formula & symmetry & case & theory & remark & result \\
\hline
Ga₄Au₇Y₃ & P1̄ & neutral Au vacancy defect (next to 6 Au, 2 Ga and 4 Y), 28-site supercell & hybrid DFT (HSE06) & doubtful: a label or description may not fit the structure that was computed & density of states within about 0.4 eV of the Fermi energy 0.378 states/eV per atom \\
B2 PdAl & Pm-3m & Ni substituting for Pd, 1 in 16 & r2SCAN+rVV10 & - & density of states within about 0.4 eV of the Fermi energy 0.326 states/eV per atom \\
Sn₉La₂Mg & P4/mmm & Ga on the Sn site (site 3 of 4), site fraction 1/18 & DFT (PBEsol) & - & density of states within about 0.4 eV of the Fermi energy 0.504 states/eV per atom \\
AlZr₄N₂ & Cmcm & neutral O in an interstitial position, 28-site supercell & MS-PBEl & - & density of states within about 0.4 eV of the Fermi energy 0.374 states/eV per atom \\
Mn8Fe3NiAs4 & P-43m & - & DFT (PBEsol) & doubtful & density of states within about 0.4 eV of the Fermi energy 0.821 states/eV per atom; spin polarization P close to the Fermi level 52.45 %; largest atomic spin magnetic moment 2.700 Bohr magnetons; energy of mixing ΔE_mix (reference states: Mn₂FeAs and Mn₂NiAs, both in space group F4̄3m) 0.301 meV per atom \\
BaPd3Ga2 & P6/mmm & Cd substituting for Ga, 1 in 12 & vdW-DF2 & - & density of states within about 0.4 eV of the Fermi energy 0.333 states/eV per atom \\
Ru₂Sc₃Mg & P4/mmm & Ag on the Mg site, 11.1% Ag substitution & hybrid DFT (HSE06) & - & density of states within about 0.4 eV of the Fermi energy 0.477 states/eV per atom \\
Bi₂O₂Te (bismuth oxytelluride) & I4/mmm & Gd on the Bi site, site fraction 1/10 & DFT (PBEsol) & - & density of states within about 0.4 eV of the Fermi energy 0.047 states/eV per atom; spin polarization P close to the Fermi level 1.82 %; total spin magnetic moment of the cell 7 Bohr magnetons; largest atomic spin magnetic moment 6.848 Bohr magnetons \\
Zr₃O & P6₃22 & - & hybrid DFT (HSE06) & - & density of states within about 0.4 eV of the Fermi energy 0.472 states/eV per atom \\
La₆PSb₅ & C2/m & Y on the La site (site 2 of 2), site fraction 1/18 & AM05 & - & density of states within about 0.4 eV of the Fermi energy 0.218 states/eV per atom \\
Al₂ScSi & P4/mmm & Ga on the Al site, site fraction 1/16 & DFT (PBEsol) & - & density of states within about 0.4 eV of the Fermi energy 0.401 states/eV per atom \\
Ba2IrCu & R3m & neutral Cu-on-Ir antisite, 28-atom cell & r2SCAN+rVV10 & - & density of states within about 0.4 eV of the Fermi energy 0.641 states/eV per atom \\
GaAl₃Pt₂Rh₄Ir₂Mn₄ & Fmm2 & - & hybrid DFT (HSE06) & - & density of states within about 0.4 eV of the Fermi energy 0.131 states/eV per atom; spin polarization P close to the Fermi level 20.19 %; largest atomic spin magnetic moment 4.163 Bohr magnetons \\
AlTa₄C₃ MAX phase & - & - & TPSS & - & density of states within about 0.4 eV of the Fermi energy 0.314 states/eV per atom \\
δ-Ni₂Al₃ & - & Fe on the Al site (11-fold site), site fraction 1/18 & DFT (r2SCAN) & - & density of states within about 0.4 eV of the Fermi energy 0.315 states/eV per atom; spin polarization P close to the Fermi level -5.08 %; total spin magnetic moment of the cell 3.862 Bohr magnetons; largest atomic spin magnetic moment 3.224 Bohr magnetons \\
Sn₂LaSb & P4/mmm & - & HISS & - & density of states within about 0.4 eV of the Fermi energy 0.474 states/eV per atom \\